Calculated properties

BaCu4Ag (space group Cmmm), compare: mixture / RPBE / band gap in RPBE 0.00 eV
Sr3SnO (space group P6_3/mmc) / HSE06 / formation energy -1.54 eV/atom
CoO2H (space group P6_3/mmc) / r²SCAN+rVV10 / bulk modulus 241 GPa
Pt2ZnAl (space group P4/mmm) / r²SCAN+rVV10 / volume 14.1 Å³/atom
Ti2Fe3Zn (space group P-3m1), (11-20) surface / r2SCAN / work function 4.46 eV
Ta6RhSe2 (space group I4/mmm) / rev-vdW-DF2 / formation energy -0.39 eV/atom
MnGa2O4 (space group R-3), (11-20)-oriented surface / r²SCAN+U / surface energy 1.07 J/m2
Na2BaGeTe4 (space group I-42m) / PBEsol / formation energy -0.80 eV/atom
Li2VS2 (space group P-3m1) / r2SCAN / density 2.79 g/cm³ / energy above competing phases 73 meV/atom / cohesive energy 4.11 eV/atom
NaFe7Co16Sn7P (space group F-43m) / r2SCAN / volume 13.0 Å³/atom
Ce3Ga5O12 (space group Ia-3d) / r2SCAN / density 6.40 g/cm³ / energy above competing phases 3 meV/atom / cohesive energy 5.74 eV/atom / states at Fermi level 0.00 per eV per atom
La3BeCN2 (space group P4/mmm), (210)-oriented surface / r2SCAN / surface energy 0.85 J/m2